| compound | system | method | remark | result |
|---|---|---|---|---|
| H-terminated Si(111) (one H per surface Si atom) | etch step (*Si)SiHCl2 + H2O(g) → *SiH + SiHCl2(OH)(g) (H2O breaking the last Si-Si back bond), simulation box with 1.15 nm² in-plane area | transition-state theory on HSE06-D3(BJ)//r²SCAN+rVV10 with a CCSD(T) cluster correction | r2SCAN+rVV10 missed its lab check on barriers | log10 of the rate of crossing the barrier in s⁻¹ (from the gas at 1 Torr, per free site, 25 °C) -23.2; log10 of the rate of crossing the barrier in s⁻¹ (from the gas at 1 Torr, per free site, 250 °C) -12.3; log10 of the rate of crossing the barrier in s⁻¹ (from the gas at 1 Torr, per free site, 600 °C) -6.3; log10 of the rate constant of crossing the barrier in s⁻¹ (from the adsorbed state, 25 °C) -17.0 |
| a-InGaZnO (In:Ga:Zn = 1:3:2) | O atom (bonded to 3 Ga; 2.68 Å from the defect) at an O vacancy holding two H (charge 0; as two H on metals; the missing O was bonded to 1 In, 1 Ga and 2 Zn; nearest metals Zn at 1.7 Å, Ga at 1.9 Å, Zn at 2.3 Å, In at 2.4 Å and Zn at 3.5 Å) | r2SCAN | not checked against measurements; a learned potential made the glass; with the core hole its sign may differ | initial-state O 1s binding-energy shift (relative to its element's mean in the defect-free film) 0.84 eV; initial-state O 1s binding-energy shift (relative to the same atom without the defect) -0.19 eV |